With HSE, we obtain for near-interfacial H_i defect in an a-HfO2/a-InGa3Zn2O8 stack (3.3 Å into the amorphous InGa3Zn2O8 from interface 2, bonded to 1 O at charge +1, bonded to 1 O at charge -1, Fermi level at the VBM of amorphous InGa3Zn2O8, against H2 molecules) (remark: one site in one model; includes a wider rearrangement of the stack; not converged with the cell's size; its depth differs with its charge; not checked against measurements) a formation energy (charge +1) of -3.49 eV.
With scalar-relativistic PBE0, we obtain for an isolated pair of neutral Kr and Sn atoms (lowest electronic state found, relative to the separate atoms) (remark: not checked against measurements) an interaction energy (0.3 Å apart) of 10658.4 eV, an interaction energy (0.35 Å apart) of 7266.7 eV, an interaction energy (0.4 Å apart) of 5113.4 eV, an interaction energy (0.45 Å apart) of 3604.3 eV, an interaction energy (0.5 Å apart) of 2621.3 eV and an interaction energy (0.6 Å apart) of 1499.6 eV.
Calculations on interstitial H (charge 0; as H on metal; nearest metals Zn at 1.9 Å, Zn at 2.8 Å, Zn at 3.0 Å, In at 3.0 Å and In at 3.1 Å) in amorphous oxide of In and Zn in the atomic ratio 5:1 with HSE06 on r2SCAN geometries (remark: not checked against measurements; a learned potential made the glass; this form is never the stable one in HSE06) yield a standard deviation of the whole ESR pattern from In, Ga and H hyperfine splittings of 21.7 mT, a standard deviation of the whole ESR pattern from In, Ga and H hyperfine splittings (without the nucleus that adds most) of 6.9 mT and a participation ratio of the spin (as a share of a cell of about 170 atoms) of 0.021.
With HSE, we obtain for an O vacancy near the interface of SiO2 on a Si0.75Ge0.25(110) layer strained to the Si lattice (z = 5.5 Å into a-SiO2 (z = 0 at interface 2), bonding neighbors: 2 Si) (remark: one site in one model) a net spin moment (charge state +2) of 0.00 μB and a shortest distance across the vacancy, Si-Si (charge state +2) of 5.02 Å.